Relaxed structures from a DFT study of Fe on Si's site at the C core of the basal 30° Shockley partial in SiC (P63mc)

They can include metastable forms and reference structures, such as a clean host or a free molecule. Learned potentials proposed many of the starting structures, and made any amorphous part.

The defect in the dipole's cell (C448FeSi447, charge -2, net moment 4 μB), relaxed in r2SCAN:
896
Lattice="19.1785 -20.1684 -0.681 18.2296 20.1684 0.7312 0 0 12.3107" pbc="T T T"
Si 20.815 -2.199 0.129
C 15.4 -0.327 0.077
C 17.269 -17.957 0.194
Si 20.843 -17.336 0.2
C 20.896 -5.353 0.24
Si 19.103 -4.728 0.224
C 19.052 -2.833 0.152
C 24.432 -2.8 0.183
Si 15.483 -2.214 0.182
Si 26.208 -2.138 0.196
C 15.552 -15.435 0.286
C 20.888 -15.442 0.254
Si 19.117 -14.811 0.262
C 19.141 -12.914 0.291
C 24.499 -12.921 0.32
Si 15.585 -12.288 0.324
Si 20.928 -12.292 0.293
C 15.592 -10.405 0.323
C 20.932 -10.398 0.303
Si 17.369 -9.771 0.301
Si 22.715 -9.764 0.326
C 12.033 -7.895 0.349
C 17.361 -7.879 0.281
C 22.706 -7.86 0.318
Si 15.58 -7.258 0.293
Si 20.918 -7.244 0.283
C 15.561 -5.374 0.264
Si 13.775 -4.749 0.3
Si 24.472 -4.697 0.278
C 13.738 -2.858 0.26
Si 10.232 -2.257 0.3
C 13.806 -12.905 0.362
C 10.257 -10.394 0.423
C 26.288 -10.4 0.388
Si 12.036 -9.773 0.371
Si 10.251 -7.281 0.409
Si 26.285 -7.212 0.394
C 10.248 -5.418 0.408
C 26.28 -5.298 0.359
Si 28.071 -9.769 0.455
C 28.066 -7.853 0.48
Si 8.479 -4.769 0.49
Si 29.895 -4.699 0.545
C 8.479 -2.905 0.532
C 31.673 -5.349 0.598
C 29.939 -2.801 0.604
C 3.217 -2.847 0.668
Si 5.006 -2.221 0.651
Si 31.754 -2.192 0.691
Fe 8.728 0.238 0.695
C 5.071 -0.331 0.756
C 31.879 -0.297 0.838
Si 3.336 0.308 0.781
Si 35.422 0.321 0.84
Si 30.142 0.344 0.91
C 3.427 2.202 0.882
C 30.202 2.242 1.025
Si 7.096 2.762 0.969
Si 33.741 2.845 0.962
C 7.083 4.695 1.012
Si 5.311 5.336 0.974
Si 7.113 7.858 1.047
C 8.881 2.251 1.087
Si 28.48 2.971 1.141
Si 10.693 5.297 1.137
Si 32.018 5.374 1.069
C 10.692 7.22 1.133
C 28.49 4.826 1.162
Si 26.71 5.42 1.239
C 26.709 7.295 1.23
Si 12.471 7.853 1.211
Si 28.488 7.905 1.17
C 12.466 9.757 1.22
Si 24.927 10.4 1.225
C 24.928 12.276 1.219
C 24.999 2.251 1.314
C 12.498 4.688 1.266
C 23.183 4.751 1.321
Si 16.074 5.349 1.329
Si 21.404 5.372 1.342
C 16.053 7.247 1.286
C 21.384 7.263 1.309
Si 17.827 7.876 1.305
Si 23.154 7.897 1.283
C 17.819 9.765 1.293
C 23.149 9.774 1.264
Si 14.249 10.39 1.264
Si 19.597 10.399 1.292
C 14.254 12.293 1.284
C 19.603 12.291 1.299
Si 12.473 12.923 1.25
Si 17.829 12.916 1.309
Si 23.159 12.909 1.268
C 17.852 14.805 1.34
C 23.172 14.783 1.3
Si 16.083 15.439 1.34
Si 21.414 15.433 1.337
Si 25.073 0.352 1.436
C 14.345 2.193 1.421
C 19.709 2.216 1.426
Si 12.517 2.782 1.355
Si 17.917 2.836 1.425
Si 23.223 2.864 1.37
C 17.867 4.727 1.358
C 16.131 17.334 1.402
Si 17.924 17.964 1.419
C 23.343 -0.298 1.524
Si 19.805 0.32 1.531
C 17.999 19.859 1.499
C 18.061 -0.321 1.569
Si 14.436 0.299 1.585
C 19.93 -17.958 1.725
Si 18.17 -17.329 1.742
C 16.392 -2.845 1.721
C 21.73 -2.823 1.691
Si 18.146 -2.209 1.679
Si 23.5 -2.182 1.687
C 12.654 -0.344 1.675
C 18.215 -15.439 1.795
Si 16.448 -14.806 1.824
Si 21.796 -14.816 1.802
C 21.817 -12.914 1.832
Si 18.253 -12.29 1.835
C 18.26 -10.401 1.839
Si 20.039 -9.768 1.838
C 14.693 -7.881 1.841
C 20.03 -7.871 1.823
Si 18.246 -7.252 1.813
C 18.224 -5.364 1.775
C 23.581 -5.334 1.819
Si 16.437 -4.736 1.784
Si 21.781 -4.718 1.773
C 27.206 -2.721 1.816
Si 12.812 -2.223 1.787
C 16.471 -12.913 1.854
Si 12.924 -12.275 1.911
Si 23.608 -12.295 1.855
C 12.928 -10.4 1.902
C 23.609 -10.394 1.872
Si 14.701 -9.769 1.863
Si 25.394 -9.761 1.918
C 25.387 -7.846 1.922
Si 12.91 -7.26 1.875
Si 23.597 -7.231 1.862
C 12.891 -5.378 1.855
Si 11.106 -4.74 1.923
Si 27.191 -4.655 1.904
C 11.059 -2.821 1.924
Si 9.364 -9.773 1.97
C 9.361 -7.902 1.954
Si 7.589 -7.271 2.016
Si 28.966 -7.224 2.036
C 7.596 -5.404 2.039
C 28.975 -5.316 2.052
Si 5.839 -4.744 2.103
Si 7.658 -2.218 2.123
Si 29.051 -2.16 2.144
Si 32.582 -4.722 2.161
C 5.867 -2.864 2.166
C 32.631 -2.824 2.229
Si 2.351 -2.207 2.218
Si 34.432 -2.201 2.268
C 7.711 -0.387 2.338
C 2.415 -0.313 2.299
Si 0.669 0.318 2.32
Si 6.014 0.285 2.304
Si 27.635 0.549 2.347
C 34.518 -0.306 2.368
Si 32.763 0.329 2.403
Si 4.353 2.819 2.44
C 29.273 -0.293 2.455
C 6.117 2.183 2.466
C 32.844 2.219 2.497
C 4.391 4.718 2.496
Si 9.775 2.76 2.64
Si 31.093 2.861 2.566
C 31.125 4.749 2.614
Si 8.004 5.311 2.57
C 8.008 7.231 2.594
C 27.62 2.368 2.704
C 9.804 4.686 2.664
Si 29.37 5.418 2.693
C 29.377 7.293 2.701
Si 9.794 7.85 2.662
C 9.788 9.761 2.685
Si 11.57 10.393 2.749
Si 25.852 2.917 2.823
C 25.828 4.789 2.796
Si 13.391 5.329 2.804
Si 24.054 5.396 2.843
C 13.376 7.235 2.766
C 24.043 7.28 2.819
Si 15.153 7.866 2.813
Si 20.493 7.884 2.846
Si 25.818 7.904 2.775
C 15.145 9.761 2.809
C 20.486 9.769 2.829
C 25.815 9.774 2.755
Si 16.926 10.395 2.83
Si 22.262 10.403 2.808
C 11.57 12.303 2.775
C 16.932 12.292 2.843
C 22.267 12.287 2.81
Si 15.154 12.916 2.832
Si 20.497 12.916 2.839
C 11.612 2.152 2.906
C 22.358 2.229 2.928
Si 15.236 2.822 2.947
C 15.192 4.715 2.869
C 20.528 4.735 2.892
Si 18.744 5.36 2.889
C 18.722 7.255 2.851
C 15.178 14.809 2.863
C 20.516 14.8 2.871
Si 18.752 15.437 2.889
C 18.793 17.33 2.948
C 26.054 -0.248 2.989
Si 22.445 0.335 3.044
C 17.041 2.207 2.973
Si 20.576 2.847 2.95
C 15.401 -0.333 3.119
C 20.701 -0.312 3.089
Si 17.144 0.31 3.081
C 19.05 -2.834 3.232
Si 15.483 -2.22 3.246
Si 20.812 -2.199 3.209
C 17.268 -17.956 3.271
Si 20.838 -17.333 3.277
C 20.885 -15.44 3.331
Si 19.115 -14.809 3.34
C 15.561 -5.375 3.338
C 20.895 -5.353 3.318
Si 19.102 -4.728 3.303
C 13.739 -2.865 3.315
C 24.448 -2.787 3.26
Si 26.236 -2.118 3.28
Si 11.759 0.262 3.269
C 15.552 -15.434 3.363
C 13.806 -12.905 3.439
C 19.14 -12.913 3.369
C 24.499 -12.921 3.397
Si 15.585 -12.288 3.399
Si 20.927 -12.291 3.371
C 15.592 -10.404 3.397
C 20.932 -10.397 3.381
Si 12.036 -9.773 3.447
Si 17.369 -9.771 3.377
Si 22.714 -9.764 3.404
C 12.033 -7.894 3.426
C 17.361 -7.879 3.357
C 22.705 -7.861 3.397
Si 15.58 -7.258 3.37
Si 20.917 -7.245 3.361
C 26.282 -5.298 3.435
Si 13.777 -4.752 3.371
Si 24.478 -4.69 3.355
C 10.257 -10.392 3.501
C 26.288 -10.4 3.467
Si 28.071 -9.768 3.533
Si 10.252 -7.281 3.475
Si 26.285 -7.212 3.471
C 10.248 -5.417 3.476
C 28.067 -7.852 3.557
Si 8.476 -4.782 3.575
Si 29.894 -4.7 3.627
C 8.474 -2.921 3.642
Si 10.219 -2.3 3.574
C 31.672 -5.349 3.676
C 3.215 -2.845 3.742
C 29.935 -2.802 3.694
Si 5 -2.211 3.72
Si 31.748 -2.187 3.775
C 5.047 -0.321 3.819
Si 8.564 0.258 3.849
C 31.859 -0.293 3.934
Si 3.318 0.313 3.85
Si 35.423 0.321 3.918
Si 30.102 0.352 4.005
C 3.421 2.207 3.958
Si 7.039 2.799 4.035
Si 33.741 2.846 4.039
Si 5.303 5.34 4.05
C 8.814 2.148 4.114
C 30.204 2.24 4.109
C 7.082 4.701 4.088
Si 32.019 5.374 4.146
Si 7.113 7.86 4.125
C 10.203 -0.499 4.163
Si 28.475 2.927 4.228
C 28.486 4.801 4.243
Si 10.701 5.312 4.214
C 10.695 7.228 4.215
Si 28.487 7.907 4.247
C 12.507 4.696 4.339
Si 26.712 5.415 4.317
C 26.71 7.292 4.307
Si 12.474 7.856 4.29
C 12.467 9.76 4.298
C 23.15 9.774 4.341
Si 14.249 10.391 4.342
Si 24.927 10.401 4.301
C 24.928 12.279 4.294
Si 12.473 12.923 4.328
Si 23.159 12.912 4.343
C 24.999 2.26 4.388
Si 12.534 2.797 4.425
Si 23.224 2.865 4.445
C 17.866 4.725 4.436
C 23.183 4.752 4.398
Si 16.074 5.347 4.407
Si 21.404 5.373 4.418
C 16.053 7.246 4.364
C 21.384 7.264 4.386
Si 17.827 7.876 4.383
Si 23.154 7.897 4.36
C 17.818 9.765 4.371
Si 19.597 10.399 4.37
C 14.254 12.293 4.361
C 19.603 12.291 4.377
Si 17.829 12.916 4.387
C 17.852 14.805 4.419
C 23.173 14.79 4.373
Si 16.083 15.439 4.418
Si 21.412 15.435 4.413
Si 25.113 0.369 4.496
C 14.362 2.194 4.494
C 19.706 2.215 4.504
Si 17.914 2.834 4.503
C 16.131 17.334 4.479
Si 17.924 17.965 4.497
C 18.043 -0.32 4.647
C 23.364 -0.289 4.584
Si 14.527 0.297 4.649
Si 19.796 0.319 4.609
C 17.999 19.86 4.578
C 12.839 -0.365 4.728
C 19.93 -17.959 4.804
Si 18.169 -17.33 4.82
Si 21.783 -4.717 4.849
C 16.383 -2.843 4.799
C 21.734 -2.82 4.766
Si 18.14 -2.209 4.756
Si 23.505 -2.174 4.759
C 18.214 -15.439 4.874
Si 16.447 -14.805 4.902
Si 21.793 -14.813 4.881
C 16.47 -12.912 4.931
C 21.817 -12.913 4.91
Si 18.252 -12.29 4.913
Si 23.608 -12.296 4.934
C 18.259 -10.402 4.916
Si 14.706 -9.776 4.941
Si 20.038 -9.769 4.917
C 14.705 -7.894 4.919
C 20.029 -7.872 4.901
Si 18.244 -7.252 4.891
Si 23.597 -7.231 4.938
C 12.926 -5.419 4.933
C 18.222 -5.364 4.853
C 23.582 -5.334 4.893
Si 16.433 -4.736 4.862
C 27.197 -2.731 4.897
Si 12.866 -2.256 4.863
Si 12.924 -12.274 4.988
C 12.929 -10.398 4.979
C 23.61 -10.395 4.951
Si 9.366 -9.77 5.047
Si 25.395 -9.761 4.996
C 9.364 -7.894 5.031
C 25.388 -7.846 5
Si 12.927 -7.283 4.953
Si 11.149 -4.831 5.002
Si 27.188 -4.658 4.983
C 11.164 -3.005 4.998
Si 7.588 -7.274 5.095
Si 28.965 -7.225 5.115
C 7.589 -5.408 5.118
C 28.973 -5.32 5.131
Si 5.831 -4.75 5.18
Si 32.584 -4.723 5.238
C 5.842 -2.868 5.243
Si 7.606 -2.239 5.195
Si 29.022 -2.148 5.223
C 32.636 -2.827 5.304
Si 2.355 -2.206 5.297
Si 34.434 -2.201 5.345
C 7.613 -0.351 5.335
C 2.422 -0.312 5.383
C 34.524 -0.306 5.442
Si 0.67 0.318 5.401
Si 5.926 0.3 5.383
C 29.161 -0.263 5.516
Si 32.774 0.331 5.472
C 6.099 2.191 5.541
Si 4.336 2.828 5.519
C 32.847 2.221 5.574
Si 31.097 2.863 5.64
C 4.388 4.722 5.574
Si 8.005 5.307 5.647
Si 9.793 2.735 5.698
C 9.8 4.659 5.718
C 31.126 4.751 5.69
C 8.01 7.226 5.671
Si 9.795 7.851 5.741
C 27.591 2.371 5.778
Si 29.372 5.42 5.762
C 13.377 7.233 5.845
C 29.378 7.295 5.775
C 9.787 9.761 5.764
C 25.816 9.776 5.832
Si 11.57 10.393 5.827
C 10.242 -0.516 5.906
Si 25.837 2.928 5.898
C 25.822 4.796 5.876
Si 13.393 5.326 5.885
Si 24.051 5.4 5.921
C 18.722 7.255 5.928
C 24.042 7.282 5.897
Si 15.154 7.865 5.892
Si 20.494 7.884 5.923
Si 25.818 7.904 5.851
C 15.145 9.761 5.886
C 20.487 9.769 5.907
Si 16.926 10.394 5.908
Si 22.263 10.404 5.885
C 11.57 12.303 5.853
C 16.932 12.291 5.921
C 22.268 12.29 5.887
Si 15.154 12.916 5.91
Si 20.497 12.917 5.916
C 15.179 14.808 5.941
C 20.517 14.802 5.948
C 25.948 -0.285 6.045
C 11.641 2.156 5.958
C 22.362 2.229 6.005
Si 15.235 2.821 6.029
Si 20.579 2.846 6.027
C 15.193 4.715 5.95
C 20.53 4.735 5.969
Si 18.746 5.36 5.966
Si 18.752 15.438 5.967
C 18.794 17.331 6.026
Si 22.457 0.335 6.111
Si 27.59 0.553 6.141
C 17.04 2.207 6.055
C 15.399 -0.33 6.227
C 20.71 -0.312 6.161
Si 11.867 0.262 6.187
Si 17.144 0.311 6.177
C 19.052 -2.834 6.307
C 24.432 -2.8 6.339
Si 15.488 -2.218 6.335
Si 20.816 -2.199 6.284
C 17.267 -17.956 6.35
Si 20.838 -17.335 6.357
C 15.551 -15.435 6.441
C 20.887 -15.442 6.409
Si 19.116 -14.81 6.418
C 19.141 -12.913 6.447
Si 20.928 -12.292 6.45
C 17.362 -7.88 6.437
Si 15.581 -7.26 6.449
Si 20.918 -7.245 6.438
C 15.563 -5.377 6.418
C 20.896 -5.353 6.395
Si 19.103 -4.728 6.379
Si 24.472 -4.696 6.433
C 13.745 -2.865 6.412
Si 26.208 -2.138 6.351
C 13.805 -12.905 6.517
C 24.503 -12.926 6.475
Si 15.585 -12.288 6.479
C 15.592 -10.405 6.477
C 20.932 -10.398 6.459
C 26.288 -10.402 6.545
Si 12.036 -9.774 6.526
Si 17.369 -9.772 6.456
Si 22.715 -9.764 6.482
C 12.033 -7.896 6.504
C 22.706 -7.861 6.474
Si 26.284 -7.212 6.55
C 26.28 -5.298 6.515
Si 13.779 -4.754 6.455
Si 10.249 -2.32 6.478
C 10.257 -10.394 6.577
Si 28.071 -9.768 6.612
C 28.066 -7.852 6.636
Si 10.251 -7.285 6.563
C 10.249 -5.42 6.562
Si 8.478 -4.782 6.643
Si 29.895 -4.699 6.7
C 8.486 -2.911 6.685
C 31.673 -5.349 6.754
C 3.217 -2.845 6.823
C 29.939 -2.801 6.76
Si 5.002 -2.217 6.809
Si 31.754 -2.192 6.846
Si 8.662 0.242 6.77
C 5.066 -0.327 6.919
Si 3.325 0.31 6.943
C 31.879 -0.297 6.993
Si 35.419 0.321 6.996
C 3.423 2.203 7.039
Si 30.142 0.344 7.066
Si 7.054 2.779 7.11
Si 33.74 2.845 7.118
Si 5.308 5.333 7.128
C 8.852 2.116 7.166
C 30.202 2.242 7.18
C 7.092 4.685 7.163
Si 32.018 5.374 7.224
Si 7.115 7.857 7.204
Si 28.48 2.971 7.297
C 28.49 4.826 7.317
Si 10.696 5.292 7.291
C 10.692 7.214 7.289
Si 28.488 7.904 7.325
C 12.501 4.686 7.418
Si 26.71 5.42 7.394
C 16.055 7.247 7.441
C 26.709 7.295 7.385
Si 12.472 7.852 7.367
Si 23.154 7.896 7.438
C 12.465 9.756 7.375
C 17.819 9.765 7.448
C 23.149 9.773 7.419
Si 14.249 10.39 7.419
Si 19.597 10.4 7.447
Si 24.926 10.399 7.379
C 14.253 12.292 7.439
C 24.927 12.276 7.372
Si 12.473 12.923 7.406
Si 23.159 12.911 7.422
C 24.999 2.251 7.469
Si 12.522 2.783 7.51
Si 23.223 2.864 7.525
C 17.868 4.727 7.513
C 23.183 4.751 7.476
Si 16.077 5.349 7.484
Si 21.404 5.372 7.497
C 21.384 7.263 7.464
Si 17.828 7.876 7.46
C 19.603 12.291 7.454
Si 17.829 12.916 7.464
C 17.851 14.805 7.496
C 23.173 14.79 7.453
Si 16.082 15.439 7.496
Si 21.412 15.434 7.492
Si 25.073 0.352 7.591
C 14.347 2.191 7.575
C 19.71 2.216 7.581
Si 17.919 2.836 7.579
C 16.129 17.334 7.557
Si 17.922 17.965 7.575
C 18.064 -0.321 7.721
C 23.343 -0.298 7.679
Si 14.456 0.296 7.742
Si 19.807 0.32 7.685
C 17.993 19.86 7.656
C 21.73 -2.823 7.846
Si 18.148 -2.209 7.833
Si 23.499 -2.182 7.842
C 12.682 -0.355 7.822
C 19.929 -17.959 7.882
Si 18.169 -17.329 7.898
C 18.225 -5.365 7.93
Si 16.438 -4.738 7.94
Si 21.781 -4.718 7.928
C 16.395 -2.846 7.876
Si 12.828 -2.237 7.944
C 18.215 -15.439 7.951
Si 16.448 -14.806 7.98
Si 21.798 -14.819 7.958
C 16.471 -12.913 8.009
C 21.82 -12.917 7.987
Si 18.253 -12.291 7.99
Si 23.61 -12.298 8.012
C 18.26 -10.402 7.994
C 23.61 -10.397 8.027
Si 14.702 -9.772 8.019
Si 20.039 -9.769 7.994
C 14.696 -7.884 7.997
C 20.03 -7.872 7.979
Si 12.913 -7.267 8.031
Si 18.247 -7.252 7.969
Si 23.597 -7.231 8.017
C 12.898 -5.386 8.011
C 23.581 -5.334 7.974
C 27.206 -2.721 7.971
Si 12.924 -12.276 8.066
C 12.928 -10.401 8.057
Si 9.364 -9.776 8.124
Si 25.394 -9.762 8.074
C 9.361 -7.906 8.108
C 25.387 -7.847 8.078
Si 11.114 -4.764 8.084
Si 27.191 -4.655 8.06
C 11.077 -2.854 8.077
Si 7.588 -7.277 8.171
Si 28.965 -7.224 8.192
C 7.596 -5.41 8.191
C 28.975 -5.316 8.208
Si 5.841 -4.748 8.259
Si 32.582 -4.722 8.317
C 5.875 -2.86 8.32
Si 7.671 -2.255 8.273
Si 29.051 -2.16 8.3
C 32.631 -2.824 8.384
Si 2.349 -2.207 8.375
Si 34.432 -2.201 8.424
C 7.829 -0.37 8.357
C 2.41 -0.313 8.455
C 34.517 -0.306 8.524
Si 0.666 0.318 8.476
Si 6.035 0.277 8.454
Si 27.635 0.549 8.502
C 29.273 -0.293 8.61
Si 32.762 0.329 8.559
C 6.13 2.171 8.617
Si 4.353 2.812 8.598
C 32.844 2.219 8.652
Si 31.093 2.861 8.721
C 4.397 4.711 8.652
Si 8.005 5.3 8.73
C 8.01 7.221 8.748
Si 9.781 2.713 8.803
C 9.795 4.644 8.796
C 31.125 4.749 8.769
Si 29.37 5.418 8.848
Si 9.794 7.848 8.816
C 9.787 9.758 8.84
C 27.62 2.368 8.86
C 13.378 7.233 8.92
C 29.377 7.293 8.856
Si 25.817 7.903 8.93
C 25.815 9.773 8.91
Si 11.569 10.392 8.905
C 11.569 12.302 8.93
C 11.618 2.135 9.049
Si 25.852 2.917 8.979
C 15.194 4.715 9.023
C 20.529 4.735 9.048
C 25.828 4.789 8.952
Si 13.393 5.327 8.96
Si 18.745 5.36 9.045
Si 24.054 5.396 8.999
C 18.722 7.255 9.006
C 24.043 7.279 8.975
Si 15.154 7.865 8.968
Si 20.493 7.884 9.001
C 15.145 9.76 8.964
C 20.486 9.769 8.984
Si 16.926 10.394 8.985
Si 22.263 10.403 8.963
C 16.932 12.291 8.998
C 22.267 12.287 8.963
Si 15.153 12.916 8.988
Si 20.497 12.916 8.994
C 15.178 14.808 9.019
C 20.515 14.8 9.025
Si 18.751 15.437 9.044
C 26.054 -0.248 9.144
C 17.044 2.207 9.127
C 22.358 2.229 9.084
Si 15.239 2.823 9.103
Si 20.577 2.847 9.106
C 18.792 17.33 9.103
C 20.701 -0.312 9.244
Si 17.154 0.311 9.235
Si 22.445 0.335 9.199
C 15.417 -0.333 9.272
C 17.268 -17.957 9.427
Si 20.844 -17.336 9.434
C 19.05 -2.834 9.388
C 24.448 -2.787 9.415
Si 15.488 -2.22 9.402
Si 20.812 -2.199 9.364
Si 26.235 -2.118 9.435
Si 11.806 0.243 9.417
C 15.552 -15.435 9.518
C 20.889 -15.443 9.487
Si 19.118 -14.811 9.495
C 19.141 -12.914 9.524
Si 20.928 -12.293 9.527
C 20.932 -10.399 9.536
Si 17.369 -9.772 9.533
C 17.362 -7.88 9.513
Si 15.581 -7.26 9.526
Si 20.917 -7.245 9.516
C 15.564 -5.377 9.493
C 20.895 -5.354 9.474
Si 13.779 -4.755 9.53
Si 19.102 -4.728 9.459
Si 24.478 -4.69 9.51
C 13.745 -2.868 9.473
C 13.806 -12.905 9.595
C 24.501 -12.926 9.553
Si 15.586 -12.289 9.555
C 15.593 -10.406 9.552
C 26.288 -10.402 9.622
Si 12.037 -9.776 9.603
Si 22.715 -9.765 9.559
C 12.035 -7.899 9.582
C 22.705 -7.862 9.551
Si 10.252 -7.291 9.632
Si 26.285 -7.212 9.626
C 10.25 -5.433 9.631
C 26.282 -5.298 9.59
C 10.257 -10.393 9.656
Si 28.071 -9.769 9.688
C 28.067 -7.853 9.712
Si 8.48 -4.798 9.729
Si 10.239 -2.332 9.718
C 31.672 -5.349 9.832
Si 29.894 -4.7 9.783
C 8.485 -2.944 9.783
C 29.935 -2.803 9.85
C 3.217 -2.846 9.893
Si 5.004 -2.217 9.882
Si 31.748 -2.187 9.931
C 5.068 -0.328 9.958
Si 8.609 0.228 10.034
Si 3.333 0.309 9.998
C 31.858 -0.293 10.09
Si 35.423 0.321 10.074
C 3.429 2.201 10.115
C 10.261 -0.53 10.233
Si 30.102 0.352 10.161
Si 7.053 2.782 10.204
Si 33.741 2.846 10.195
C 7.089 4.689 10.245
Si 5.309 5.333 10.209
C 8.825 2.124 10.273
C 30.204 2.24 10.265
Si 32.019 5.374 10.301
Si 7.114 7.855 10.282
Si 28.474 2.927 10.383
C 28.486 4.801 10.399
Si 10.698 5.295 10.366
C 10.694 7.218 10.361
Si 12.472 7.852 10.443
Si 28.487 7.906 10.403
C 24.999 2.26 10.544
C 12.507 4.691 10.488
Si 26.712 5.414 10.472
C 16.053 7.246 10.519
C 21.384 7.264 10.542
C 26.709 7.292 10.462
Si 17.827 7.875 10.538
Si 23.154 7.896 10.515
C 12.466 9.756 10.453
C 17.818 9.765 10.526
C 23.15 9.774 10.496
Si 14.249 10.39 10.497
Si 19.597 10.399 10.525
Si 24.927 10.4 10.457
C 14.253 12.292 10.517
C 19.603 12.291 10.532
C 24.929 12.277 10.45
Si 12.472 12.923 10.483
Si 17.829 12.916 10.542
Si 23.16 12.909 10.497
C 23.172 14.785 10.525
C 14.367 2.196 10.646
Si 12.534 2.791 10.584
Si 23.224 2.865 10.6
C 17.866 4.725 10.592
C 23.182 4.752 10.553
Si 16.074 5.347 10.563
Si 21.404 5.373 10.574
C 17.852 14.804 10.574
Si 16.083 15.439 10.573
Si 21.413 15.433 10.567
C 16.131 17.333 10.634
C 23.364 -0.289 10.74
Si 25.112 0.369 10.652
C 19.707 2.215 10.66
Si 17.915 2.834 10.659
Si 17.924 17.964 10.653
C 17.998 19.859 10.734
C 18.045 -0.319 10.805
Si 14.545 0.3 10.802
Si 19.796 0.32 10.766
C 21.734 -2.82 10.922
Si 18.14 -2.208 10.913
Si 23.504 -2.174 10.915
C 12.872 -0.358 10.874
C 19.933 -17.96 10.958
Si 18.171 -17.331 10.975
C 18.216 -15.44 11.029
Si 21.798 -14.817 11.036
Si 18.244 -7.252 11.047
C 18.222 -5.364 11.009
C 23.582 -5.334 11.048
Si 16.433 -4.735 11.019
Si 21.783 -4.717 11.005
C 16.383 -2.842 10.957
Si 12.858 -2.251 11.02
Si 16.448 -14.806 11.058
C 16.47 -12.913 11.087
C 21.818 -12.915 11.065
Si 12.924 -12.275 11.144
Si 18.253 -12.291 11.068
Si 23.609 -12.297 11.09
C 12.929 -10.399 11.136
C 18.259 -10.402 11.072
C 23.61 -10.395 11.105
Si 14.707 -9.777 11.097
Si 20.039 -9.769 11.072
C 14.706 -7.896 11.074
C 20.029 -7.872 11.057
Si 12.929 -7.285 11.109
Si 23.597 -7.231 11.093
C 12.93 -5.424 11.089
Si 27.188 -4.658 11.138
C 11.166 -3.026 11.148
C 27.197 -2.731 11.052
Si 9.366 -9.771 11.204
Si 25.395 -9.761 11.151
C 9.365 -7.897 11.189
C 25.388 -7.846 11.155
Si 11.15 -4.838 11.157
Si 7.589 -7.275 11.252
Si 28.965 -7.226 11.27
C 7.59 -5.412 11.274
C 28.973 -5.32 11.286
Si 5.828 -4.759 11.337
Si 7.602 -2.258 11.335
Si 32.584 -4.723 11.393
C 5.834 -2.891 11.397
Si 29.022 -2.148 11.379
C 7.602 -0.44 11.38
C 32.636 -2.827 11.46
Si 2.358 -2.208 11.451
Si 34.435 -2.201 11.5
C 2.431 -0.314 11.531
Si 5.982 0.28 11.542
C 34.525 -0.306 11.598
Si 0.678 0.316 11.553
Si 32.774 0.331 11.627
C 29.161 -0.263 11.671
C 6.119 2.179 11.702
C 32.848 2.22 11.729
Si 4.357 2.818 11.678
C 4.392 4.717 11.73
Si 31.097 2.863 11.795
C 31.126 4.75 11.846
Si 8.008 5.301 11.811
C 8.009 7.225 11.826
C 10.3 -0.539 11.896
C 27.591 2.371 11.933
Si 9.793 2.716 11.9
C 9.806 4.663 11.868
Si 29.372 5.42 11.917
C 29.378 7.294 11.93
Si 9.794 7.846 11.893
C 9.788 9.759 11.917
C 25.822 4.796 12.031
Si 13.388 5.323 12.041
C 13.375 7.231 11.999
Si 15.152 7.864 12.046
Si 25.818 7.904 12.007
C 15.144 9.76 12.042
C 25.816 9.775 11.988
Si 11.569 10.392 11.982
Si 22.263 10.403 12.041
C 11.57 12.302 12.008
C 22.268 12.288 12.042
C 11.652 2.159 12.112
Si 25.837 2.928 12.054
C 15.191 4.715 12.105
C 20.529 4.735 12.125
Si 18.745 5.36 12.122
Si 24.051 5.4 12.076
C 18.722 7.255 12.084
C 24.042 7.282 12.052
Si 20.493 7.884 12.079
C 20.486 9.769 12.062
Si 16.925 10.394 12.063
C 16.932 12.291 12.076
Si 15.154 12.915 12.065
Si 20.498 12.917 12.071
C 15.179 14.807 12.096
C 20.518 14.8 12.103
Si 18.753 15.438 12.122
C 25.948 -0.285 12.201
C 17.039 2.207 12.21
C 22.361 2.229 12.161
Si 15.233 2.822 12.185
Si 20.578 2.846 12.183
C 18.796 17.331 12.181
C 20.709 -0.311 12.318
Si 11.849 0.257 12.322
Si 17.143 0.312 12.336
Si 22.457 0.335 12.267
Si 27.589 0.553 12.296
